| Formula | Symmetry | Case | Functional | Remark | Result |
|---|---|---|---|---|---|
| zircon thorium germanate | - | temperature: 300 | Boltzmann equation in r2SCAN | - | mean lattice thermal conductivity in r2SCAN at 300 K 11.17 W/(m K) |
| SrPd₂Bi₂ | P4/nmm | wavelength: 633, thickness: 10 | PBE, for the best-conducting or the mean polarisation | - | energy of the lowest plasmon for the best-conducting or the mean polarisation 10.14 eV |
| Tl2AgCuS2 | Pccm | - | r2SCAN | without LO-TO splitting | top optical phonon 244 cm⁻¹ |
| K₅Ti₃O₆F₅ | P2₁/m | - | r2SCAN, of the electrons alone, at long wavelengths | - | birefringence 0.173; refractive index 1.739 |
| lithium hydrosulfide | Ama2 | - | G0W0 with spin-orbit coupling | - | calculated band gap 6.27 eV |
| TmCuO₃ | R3c | - | PBEsol, harmonic | - | lowest optical phonon at Γ (negative if imaginary) by PBEsol 113 cm⁻¹; highest phonon at Γ without the LO shift by PBEsol 597 cm⁻¹; lowest phonon among the waves that double the cell (negative if imaginary) by PBEsol 48 cm⁻¹; most imaginary phonon (negative, or 0 if there is none) by PBEsol 0 cm⁻¹; top of the phonon spectrum by PBEsol 597 cm⁻¹; mean phonon frequency by PBEsol 313 cm⁻¹ |
| RbKNa | Imma | - | r2SCAN+rVV10 | - | density 1.22 g/cm³; energy above competing phases 23 meV/atom; cohesive energy 0.94 eV/atom; states at Fermi level 0.66 per eV per atom |
| CuHgSCl | Pmc2₁ | - | r2SCAN+D4 | - | mean electron mass 0.34 electron masses |
| LiSr₂MnH₆ | R-3m | - | HSE06 | - | calculated band gap 3.22 eV |
| Cr₂SeS | C2 | - | r2SCAN | - | density 4.93 g/cm³; energy above competing phases 39 meV/atom; cohesive energy 3.88 eV/atom |
| zinc cyanamide | R3m | - | HSE06 | - | net moment 0.00 μB per atom |
| Ba₇PbCl₁₆ | Fm-3m | - | PBEsol | - | calculated band gap 4.70 eV |
| InAlCl₄ | I4₁/a | - | HSE06+D3 | - | net moment 0.00 μB per atom |
| RuIr₃B | R3m | - | r2SCAN | - | root-mean-square Fermi velocity 5.44 10⁵ m/s |
| barium bismuth niobate | I4/mmm | - | r2SCAN | - | electrons' least distance to the next band, among the states near their edge 0.04 eV; holes' least distance to the next band, among the states near their edge 0.00 eV |
| yttrium fluoride | Pm-3m | - | r2SCAN | - | net moment 0.00 μB per atom |
| Cs₂KAsO₄ | Imm2 | - | r2SCAN | - | electronic permittivity 2.57; lowest optical vibration at Γ 39 cm⁻¹; highest vibration at Γ, with the longitudinal shift 831 cm⁻¹; mean frequency of the polar vibrations 106 cm⁻¹; ions' part of the static permittivity 4.5 |
| zirconium dichloride | P-6m2 | - | HSE06 with spin-orbit coupling where it matters | - | mean electron mass 0.73 electron masses |
| CsPd₂Se₃ | R-3m | - | r2SCAN+rVV10 | - | net moment 0.00 μB per atom |
| Lu₂RhIr | P4/mmm | - | r2SCAN | the magnetic order is undecided | net moment 0.02 μB per atom |
| CaSiH | Cmcm | - | r2SCAN | - | density 2.28 g/cm³; energy above competing phases 70 meV/atom; cohesive energy 3.52 eV/atom; states at Fermi level 0.22 per eV per atom |
| lithium antimonate | Pnna | - | r2SCAN | - | hole mass in the heaviest direction 8.60 mₑ; holes' distance to the next band at their edge 0.32 eV; electrons' least distance to the next band, among the states near their edge 1.91 eV; holes' least distance to the next band, among the states near their edge 0.14 eV; distance from the electrons' edge to the other spin's 0.00 eV; distance from the holes' edge to the other spin's 0.00 eV |
| Cs2SF6 | R3m | - | r2SCAN+rVV10 | - | energy of formation -2.30 eV per atom |
| Li2YCu2Si2 | P63/mmc | - | r2SCAN | - | net moment 0.00 μB per atom |
| PtBe | P4/mmm | - | phonons alone in PBEsol, at 300 K | - | mean free path of electrons at 300 K 29.3 nm |
| Y₂ThRh₉H₃ | P-3m1 | - | phonons alone in r2SCAN, at 300 K | - | mean free path of electrons at 300 K in r2SCAN 4.2 nm |
| NbO2I | Pnma | - | r2SCAN+rVV10 | - | highest vibration at Γ, without the longitudinal shift 765 cm⁻¹; frequency of the strongest Raman line 630 cm⁻¹; scattering efficiency of the strongest Raman line above 50 cm⁻¹ 14001.2 10⁻⁹ per cm and steradian; scattering efficiency of all the Raman lines above 50 cm⁻¹, longitudinal ones aside 24516.9 10⁻⁹ per cm and steradian; share of the strongest Raman line in the area of all above 50 cm⁻¹, longitudinal ones aside 57 % |
| Ac₂Mo₃Si₄ | P2₁/c | - | r2SCAN, from the optical spectrum | - | plasma energy of the free electrons 1.93 eV |
| Y₃GaBr₃ | Pm-3m | - | r2SCAN | - | resistivity at 300 K 33.7 μΩ cm |
| Na2BeGeO4 | I-4 | - | r2SCAN | - | volume 11.1 Å³ per atom |
| Li₃Hg₃Nb₂O₄ | P-3m1 | - | r2SCAN | - | energy of formation -1.73 eV per atom |
| A15 Nb₃Bi | - | - | PBEsol | - | coherence length without defects 937 nm; product of λ and the phonons' mean square energy 170 meV²; London penetration depth without defects 101 nm; logarithmic mean energy of the phonons that couple 18.2 meV |